Q: What does DFT-r2SCAN give for the point defect Ti_i in titanium trialuminide (No. 139) (D022 structure) (remark: not checked against measurements; its lowest form is Ti on Al's site plus Al interstitial; uses lower magnetic states in which it wasn't relaxed)?
A: The ΔVm for basal-plane hops is 4.1 Å3, the effective attempt frequency from the Vineyard formula, within the basal plane is 15 THz and the magnitude of the imaginary frequency at the saddle point for basal-plane migration is 3.2 THz.